Calculated properties

1. non-crystalline SiO2 with 4.1 surface OH groups per square nanometer, reaction O-H* + MoCl5 → O-MoCl4* + HCl at a full inhibitor layer of bis(dimethylamino)dimethylsilane (bound by SiMe2(NMe2)2 + H* → SiC4H12N* + C2H7N; 2.1 per nm²), less one molecule per cell,, 1.45 nm² surface unit cell: HSE06-D3(BJ)//r2SCAN+rVV10 (remark: not checked against measurements; one patch of a glass that a learned potential made; the reference layer relaxed to a lower form; the slab has a lower form) TS energy relative to separated reactants 0.06 eV, transition-state energy relative to the adsorbed state 0.88 eV, transition-state energy difference between the inhibited and uninhibited surfaces (inhibited − uninhibited, each at its best site) 0.56 eV, ΔE_r for forming the adsorbed products from the non-interacting reactants -0.51 eV, net reaction energy with reactants and products at infinite separation -0.17 eV
2. bare W(110), reaction [CHO2]* + Hf(NMe2)4 → NMe2* + [CHO2]Hf(NMe2)3* (Hf(NMe2)4 = tetrakis(dimethylamido)hafnium) at a full inhibitor layer of HCOOH (bound by HCOOH → CHO2* + ½ H2; 7.4 per nm²), less one molecule per cell,, 1.48 nm² cell: r2SCAN+rVV10 (remark: not checked against measurements; an unconfirmed saddle) TS energy relative to separated reactants 0.91 eV, transition-state energy relative to the adsorbed state 1.86 eV
3. non-crystalline Al2O3 with 7.2 surface OH groups per square nanometer, reaction O-H* + WCl5 → O-WCl4* + HCl at a full inhibitor layer of acetylacetone (enol) (bound by Hacac + OH* → C5H7O2* + H2O; 3.6 per nm²), less one molecule per cell,, 1.11 nm² surface unit cell: r2SCAN+rVV10 (remark: not checked against measurements; one patch of a glass that a learned potential made; the slab has a lower form; the top may be a constrained point on the way into the layer) TS energy relative to separated reactants -0.65 eV, transition-state energy difference between the inhibited and uninhibited surfaces (inhibited − uninhibited, each at its best site) 0.75 eV
4. a-Si3N4 slab terminated by NH2 (4.3 nm⁻²) and NH (4.3 nm⁻²), reaction [C2F3O2]* + MoO2Cl2 → Cl* + [C2F3O2]MoO2Cl at a full inhibitor layer of CF3COOH (bound by CF3COOH + NH2* → C2O2F3* + NH3; 3.4 per nm²), 1.16 nm² surface unit cell: HSE06-D3(BJ)//r2SCAN+rVV10 (remark: not checked against measurements; its edge-sharing tetrahedra may be unusually reactive; one patch of a glass that a learned potential made; the slab has a lower form) TS energy relative to separated reactants 1.27 eV, transition-state energy relative to the adsorbed state 2.11 eV, ΔE_r for forming the adsorbed products from the non-interacting reactants 0.14 eV, net reaction energy with reactants and products at infinite separation 0.65 eV
5. clean ruthenium (0001) surface, reaction [C6H17NSi2]H* + Ru(EtCp)2 → [C6H17NSi2]Ru(EtCp)* + EtCpH (Ru(EtCp)2 = bis(ethylcyclopentadienyl)ruthenium) at a full inhibitor layer of hexamethyldisilazane (bound by SiMe3(NHSiMe3) → Si2C6H18N* + ½ H2; 1.9 per nm²), 1.57 nm² surface unit cell: optB88-vdW//r2SCAN+rVV10 (remark: not checked against measurements) TS energy relative to separated reactants 2.01 eV, transition-state energy relative to the adsorbed state 2.92 eV, ΔE_r for forming the adsorbed products from the non-interacting reactants 1.32 eV, net reaction energy with reactants and products at infinite separation 2.36 eV